Computed values

[r²SCAN] KZnGaF6 (Imma): hole effective mass along the a axis = 1.1 m₀, c-axis hole effective mass = 5.0 m₀, effective mass of holes in the b direction = 6.5 m₀
[r²SCAN] SrS2 (I4/mcm): in-plane (ab) hole effective mass = 0.40 m₀, c-axis hole effective mass = 2.5 m₀
[r²SCAN] YPuS3 (Pnma): c-axis hole effective mass = 1.4 m₀, effective mass of holes in the b direction = 3.6 m₀, hole effective mass along the a axis = 6.6 m₀
[r²SCAN] FrAm(SO4)2 (P-1): hole effective mass at 4° from the b axis = 4.7 m₀, m* of holes at 4° from the normal to (100) = 11 m₀
[r²SCAN] K2TiW3O12 (R-3m): in-plane (ab) hole effective mass = 2.9 m₀, c-axis hole effective mass = 1.5 m₀
[r2SCAN+U] Ba2TiO3F (P4/nmm): in-plane (ab) hole effective mass = 5.8 m₀
[r2SCAN+U] MgMnSnF6 (P312): in-plane (ab) hole effective mass = 2.3 m₀, c-axis hole effective mass = 1.7 m₀
[r2SCAN+U] MgNiCrO(PO4)2 (Pnma): effective mass of holes in the b direction = 1.9 m₀, c-axis hole effective mass = 20 m₀, hole effective mass along the a axis = 23 m₀